Formula; Space group; System; measured; Method; Remark; Result
monoclinic magnesium cadmium beryllium selenide MgCd2BeSe4; Pm; -; -; DFT-PBEsol; doubtful; "average ε_∞ 6.434; directionally averaged long-wavelength refractive index 2.537"
CoNiTe2O2; P4mm; -; -; TASK; -; "N(E) within ~0.2 eV of E_F 0.539 states/eV per atom; spin polarization near the Fermi level -7.61 %; maximum atom-resolved spin moment 2.443 Bohr magnetons"
hexagonal molybdenum nitride MoN; P6_3/mmc; -0.75% uniaxial strain along [0001]; unstrained MoN (hexagonal): density 9.2 g/cm³ (298 K); DFT-r2SCAN; -; "lattice constant a 2.851 angstrom; unit cell dimension c 11.31 angstrom; density 9.177 g cm⁻³; mean nearest-neighbour distance 2.152 angstrom; shortest Mo–neighbor distance in the first coordination shell 2.135 angstrom; largest Mo–ligand distance in the first coordination shell 2.205 angstrom"
TaPtZn2; P4mm; -; -; PET-OMat-S (machine-learned potential); -; atomic volume 15.4 Å3/atom
rhombohedral rubidium iridium fluoride RbIrF6; R-3m; -; -; WC; -; magnetization M 0.25 μ_B/atom
cubic CsPN2; Fd-3m; -; -; DFT-r2SCAN; -; ΔE_f -0.51 eV/atom
tetragonal Li3PO4; I-42m; -; -; GAM; -; "Voigt–Reuss–Hill shear modulus 43.93 GPa; Young's modulus (Voigt–Reuss–Hill average) 109.0 GPa; C11 116.6 GPa; C12 38.22 GPa; C13 54.83 GPa"
orthorhombic Cs2Li4AsSb; Pmm2; -; -; DFT-PBEsol; -; incompressibility 18 GPa
beta′-MoO3; -; +6.75% shear strain between [010] and [001]; unstrained MoO3 (Pnma): static permittivity 35 (298 K); DFT-r2SCAN; -; low-frequency dielectric constant 35.9
tetragonal Nb7Au intermetallic; P4/mmm; -; -; DFT-PBEsol; -; atomic volume 17.4 Å3/atom
rhombohedral barium strontium telluride Ba4SrTe5; R-3m; +3.6% uniaxial strain along [0001]; -; DFT-r2SCAN; -; "strain-induced change in total energy 6.033 meV/atom; uniaxial tensile stress (negative in compression) 1.301 GPa"
tetragonal yttrium iron phosphide YFe2P2; I4/mmm; on the lattice of YRu2P2; -; r2SCAN+rVV10; -; N(E) within ~0.2 eV of E_F 0.433 states/eV per atom
Ir3CuAl4; P4/mmm; -; -; DFT-HSE06; without LO-TO splitting; maximum zone-center phonon frequency (no LO-TO splitting) 450 cm-1
orthorhombic Ga3PAs2; Imm2; -; -; rMS-RPBEl; -; ΔE_f -0.36 eV/atom
Ga5N2As3; Imm2; -; -; LAK; doubtful: it includes the strain energy of another functional's geometry; ΔE_f -0.31 eV/atom
rhombohedral hafnium zirconium fluoride HfZr3F8; R3m; -; -; HSE06+D3; -; theoretical minimum vertical band gap 2.617 eV